{"compound": "TlCoZrS3", "space_group": "P21/m", "method": "DFT-r2SCAN", "Co-projected spin moment magnitude from a calculation with spin-orbit coupling [μ_B]": 1.75}